tetragonal KLiS (P4/nmm), calculated at 300 K
functional: DFT (r2SCAN)
phonon thermal conductivity along the a axis: 3.9 W/mK
κ_lat (b axis): 3.9 W/mK
c-axis lattice thermal conductivity: 2.3 W/mK

spinel ZnFeCrO₄ (Imma), calculated at 300 K
functional: r2SCAN+U
phonon thermal conductivity: 27 W/mK
lattice thermal conductivity κ_pure of isotopically pure material: 27 W/mK
lattice contribution to the thermal conductivity with 100 nm grains: 10 W/mK
lattice thermal diffusivity α_L: 9.0 mm²/s
volumetric specific heat at constant volume: 2.96 MJ/(m³ K)
anharmonic phonon line width in % of frequency (heat-capacity-weighted average): 1.1

rhombohedral CuIn₄SnS₈ (R3m), calculated at 300 K
functional: DFT (r2SCAN)
remark: metallic, and in good metals electrons carry most of the heat; the lattice part leaves out scattering by electrons, so may be too high
phonon thermal conductivity along the a axis: 2.3 W/mK
κ_lat (b axis): 2.3 W/mK
c-axis lattice thermal conductivity: 2.0 W/mK

rhombohedral BaV(SO₄)₂ (R3̄), calculated at 600 K
functional: r2SCAN+U
phonon thermal conductivity along the a axis: 1.8 W/mK
κ_lat (b axis): 1.8 W/mK
c-axis lattice thermal conductivity: 1.3 W/mK

tetragonal Li₄NH (lithium nitride hydride) (I4₁/a), calculated at 300 K
functional: DFT (r2SCAN)
phonon thermal conductivity: 7.8 W/mK
lattice thermal conductivity κ_pure of isotopically pure material: 7.9 W/mK
lattice contribution to the thermal conductivity with 100 nm grains: 6.2 W/mK
lattice thermal diffusivity α_L: 2.7 mm²/s
volumetric specific heat at constant volume: 2.87 MJ/(m³ K)
anharmonic phonon line width in % of frequency (heat-capacity-weighted average): 3.2

monoclinic K₂B₂Se₇ (C2/c), calculated at 300 K
functional: r2SCAN+rVV10
phonon thermal conductivity along the a axis: 0.92 W/mK
κ_lat (b axis): 0.60 W/mK
c-axis lattice thermal conductivity: 0.80 W/mK

CaAu2(SO4)4 (C2/m), at 300 K
functional: DFT (r2SCAN)
phonon thermal conductivity along the a axis: 1.3 W/mK
κ_lat (b axis): 4.4 W/mK
c-axis lattice thermal conductivity: 1.4 W/mK

tetragonal Zr₂Pt₂GaSb (I4̄2d), calculated at 300 K
functional: DFT (r2SCAN)
phonon thermal conductivity along the a axis: 12 W/mK
κ_lat (b axis): 12 W/mK
c-axis lattice thermal conductivity: 12 W/mK

tetragonal CuAlSiSe₄ (I4̄), calculated at 600 K
functional: DFT (r2SCAN)
phonon thermal conductivity: 2.8 W/mK
lattice thermal conductivity κ_pure of isotopically pure material: 2.9 W/mK
lattice contribution to the thermal conductivity with 100 nm grains: 1.7 W/mK
lattice thermal diffusivity α_L: 1.6 mm²/s
volumetric specific heat at constant volume: 1.74 MJ/(m³ K)
anharmonic phonon line width in % of frequency (heat-capacity-weighted average): 3.5

monoclinic Sr₂YBiO₆ (P2₁/c), calculated at 600 K
functional: DFT (r2SCAN)
phonon thermal conductivity: 1.9 W/mK
lattice thermal conductivity κ_pure of isotopically pure material: 1.9 W/mK
lattice contribution to the thermal conductivity with 100 nm grains: 1.6 W/mK
lattice thermal diffusivity α_L: 0.72 mm²/s
volumetric specific heat at constant volume: 2.65 MJ/(m³ K)
anharmonic phonon line width in % of frequency (heat-capacity-weighted average): 6.7

orthorhombic Sr₃BiP (Pnma), calculated at 300 K
functional: r2SCAN+rVV10
phonon thermal conductivity along the a axis: 0.84 W/mK
κ_lat (b axis): 0.93 W/mK
c-axis lattice thermal conductivity: 0.75 W/mK

orthorhombic MgAuO₂ (Cmmm), calculated at 300 K
functional: DFT (r2SCAN)
phonon thermal conductivity along the a axis: 13 W/mK
κ_lat (b axis): 14 W/mK
c-axis lattice thermal conductivity: 19 W/mK

rhombohedral CaZrN₂ (R3̄m), calculated at 600 K
functional: DFT (r2SCAN)
phonon thermal conductivity along the a axis: 6.9 W/mK
κ_lat (b axis): 6.9 W/mK
c-axis lattice thermal conductivity: 4.1 W/mK

tetragonal Zr₃Si (P4₂/n), calculated at 300 K
functional: DFT (r2SCAN)
remark: metallic, and in good metals electrons carry most of the heat; the lattice part leaves out scattering by electrons, so may be too high
phonon thermal conductivity along the a axis: 5.2 W/mK
κ_lat (b axis): 5.2 W/mK
c-axis lattice thermal conductivity: 6.4 W/mK

tetragonal CuInGeS₄ (I4̄), calculated at 300 K
functional: DFT (r2SCAN)
phonon thermal conductivity: 7.8 W/mK
lattice thermal conductivity κ_pure of isotopically pure material: 7.9 W/mK
lattice contribution to the thermal conductivity with 100 nm grains: 3.5 W/mK
lattice thermal diffusivity α_L: 4.7 mm²/s
volumetric specific heat at constant volume: 1.67 MJ/(m³ K)
anharmonic phonon line width in % of frequency (heat-capacity-weighted average): 1.9

monoclinic Bi₂TeO₆ (P2₁/c), calculated at 300 K
functional: DFT (r2SCAN)
phonon thermal conductivity: 2.9 W/mK
lattice thermal conductivity κ_pure of isotopically pure material: 3.0 W/mK
lattice contribution to the thermal conductivity with 100 nm grains: 2.2 W/mK
lattice thermal diffusivity α_L: 1.5 mm²/s
volumetric specific heat at constant volume: 1.98 MJ/(m³ K)
anharmonic phonon line width in % of frequency (heat-capacity-weighted average): 2.2

orthorhombic LaBO₃ (lanthanum orthoborate) (Pnma), calculated at 300 K
functional: DFT (r2SCAN)
phonon thermal conductivity along the a axis: 4.1 W/mK
κ_lat (b axis): 4.1 W/mK
c-axis lattice thermal conductivity: 4.1 W/mK

Zn2SnSe4 (I-4), at 300 K
functional: r2SCAN+rVV10
phonon thermal conductivity along the a axis: 6.4 W/mK
κ_lat (b axis): 6.4 W/mK
c-axis lattice thermal conductivity: 5.9 W/mK

SrCa2Bi2 (P-3m1), at 300 K
functional: r2SCAN+rVV10
phonon thermal conductivity: 2.6 W/mK
lattice thermal conductivity κ_pure of isotopically pure material: 2.6 W/mK
lattice contribution to the thermal conductivity with 100 nm grains: 1.6 W/mK
lattice thermal diffusivity α_L: 2.4 mm²/s
volumetric specific heat at constant volume: 1.07 MJ/(m³ K)
anharmonic phonon line width in % of frequency (heat-capacity-weighted average): 1.7

monoclinic CaCrO(PO₄) (C2/c), calculated at 600 K
functional: r2SCAN+U
phonon thermal conductivity: 2.2 W/mK
lattice thermal conductivity κ_pure of isotopically pure material: 2.2 W/mK
lattice contribution to the thermal conductivity with 100 nm grains: 2.1 W/mK
lattice thermal diffusivity α_L: 0.69 mm²/s
volumetric specific heat at constant volume: 3.25 MJ/(m³ K)
anharmonic phonon line width in % of frequency (heat-capacity-weighted average): 6.1

NiHf2S4 (Cm), at 600 K
functional: DFT (r2SCAN)
phonon thermal conductivity: 4.2 W/mK
lattice thermal conductivity κ_pure of isotopically pure material: 4.2 W/mK
lattice contribution to the thermal conductivity with 100 nm grains: 2.6 W/mK
lattice thermal diffusivity α_L: 2.0 mm²/s
volumetric specific heat at constant volume: 2.12 MJ/(m³ K)
anharmonic phonon line width in % of frequency (heat-capacity-weighted average): 4.1

trigonal Th₂N₂Se (P3̄m1), calculated at 600 K
functional: DFT (r2SCAN)
phonon thermal conductivity: 7.1 W/mK
lattice thermal conductivity κ_pure of isotopically pure material: 7.2 W/mK
lattice contribution to the thermal conductivity with 100 nm grains: 5.1 W/mK
lattice thermal diffusivity α_L: 3.6 mm²/s
volumetric specific heat at constant volume: 1.95 MJ/(m³ K)
anharmonic phonon line width in % of frequency (heat-capacity-weighted average): 1.7

NiSeO3 (Pnma), at 600 K
functional: r2SCAN+U
phonon thermal conductivity: 3.5 W/mK
lattice thermal conductivity κ_pure of isotopically pure material: 3.6 W/mK
lattice contribution to the thermal conductivity with 100 nm grains: 3.0 W/mK
lattice thermal diffusivity α_L: 1.0 mm²/s
volumetric specific heat at constant volume: 3.48 MJ/(m³ K)
anharmonic phonon line width in % of frequency (heat-capacity-weighted average): 4.0

monoclinic BaB₂S₄ (Cc), calculated at 600 K
functional: DFT (r2SCAN)
phonon thermal conductivity along the a axis: 0.72 W/mK
κ_lat (b axis): 0.50 W/mK
c-axis lattice thermal conductivity: 1.4 W/mK

Pm2O3 (Ia-3), at 300 K
functional: DFT (r2SCAN)
phonon thermal conductivity: 10 W/mK
lattice thermal conductivity κ_pure of isotopically pure material: 10 W/mK
lattice contribution to the thermal conductivity with 100 nm grains: 4.9 W/mK
lattice thermal diffusivity α_L: 5.1 mm²/s
volumetric specific heat at constant volume: 2.06 MJ/(m³ K)
anharmonic phonon line width in % of frequency (heat-capacity-weighted average): 1.6

orthorhombic PtP₂ (platinum diphosphide) (Pnnm), calculated at 300 K
functional: DFT (r2SCAN)
phonon thermal conductivity: 77 W/mK
lattice thermal conductivity κ_pure of isotopically pure material: 80 W/mK
lattice contribution to the thermal conductivity with 100 nm grains: 25 W/mK
lattice thermal diffusivity α_L: 36 mm²/s
volumetric specific heat at constant volume: 2.14 MJ/(m³ K)
anharmonic phonon line width in % of frequency (heat-capacity-weighted average): 0.18
measured: PtP2 (Pa-3): thermal conductivity = 0.26 W/(cm K) (polycrystal, 300 K, hot-pressed)

monoclinic LaGaSe₂ (Cm), calculated at 300 K
functional: r2SCAN+rVV10
phonon thermal conductivity: 2.4 W/mK
lattice thermal conductivity κ_pure of isotopically pure material: 2.5 W/mK
lattice contribution to the thermal conductivity with 100 nm grains: 1.7 W/mK
lattice thermal diffusivity α_L: 1.5 mm²/s
volumetric specific heat at constant volume: 1.62 MJ/(m³ K)
anharmonic phonon line width in % of frequency (heat-capacity-weighted average): 1.7

Zn4MnTe5 (I-4), at 300 K
functional: r2SCAN+rVV10
phonon thermal conductivity along the a axis: 14 W/mK
κ_lat (b axis): 14 W/mK
c-axis lattice thermal conductivity: 14 W/mK

Ca2MoO4 (Pbca), at 300 K
functional: r2SCAN+U
phonon thermal conductivity: 5.7 W/mK
lattice thermal conductivity κ_pure of isotopically pure material: 5.8 W/mK
lattice contribution to the thermal conductivity with 100 nm grains: 4.2 W/mK
lattice thermal diffusivity α_L: 2.3 mm²/s
volumetric specific heat at constant volume: 2.52 MJ/(m³ K)
anharmonic phonon line width in % of frequency (heat-capacity-weighted average): 2.0

Al2GeS (I-42d), at 300 K
functional: DFT (r2SCAN)
phonon thermal conductivity: 17 W/mK
lattice thermal conductivity κ_pure of isotopically pure material: 17 W/mK
lattice contribution to the thermal conductivity with 100 nm grains: 7.1 W/mK
lattice thermal diffusivity α_L: 10 mm²/s
volumetric specific heat at constant volume: 1.66 MJ/(m³ K)
anharmonic phonon line width in % of frequency (heat-capacity-weighted average): 0.71

tetragonal Zr₂TiPd₄Sb₄ (I4̄2m), calculated at 300 K
functional: DFT (r2SCAN)
phonon thermal conductivity: 8.3 W/mK
lattice thermal conductivity κ_pure of isotopically pure material: 8.4 W/mK
lattice contribution to the thermal conductivity with 100 nm grains: 4.1 W/mK
lattice thermal diffusivity α_L: 4.7 mm²/s
volumetric specific heat at constant volume: 1.77 MJ/(m³ K)
anharmonic phonon line width in % of frequency (heat-capacity-weighted average): 0.52

margarosanite (Ca₂PbSi₃O₉), calculated at 300 K
functional: DFT (r2SCAN)
phonon thermal conductivity: 1.9 W/mK
lattice thermal conductivity κ_pure of isotopically pure material: 1.9 W/mK
lattice contribution to the thermal conductivity with 100 nm grains: 1.5 W/mK
lattice thermal diffusivity α_L: 0.86 mm²/s
volumetric specific heat at constant volume: 2.18 MJ/(m³ K)
anharmonic phonon line width in % of frequency (heat-capacity-weighted average): 2.4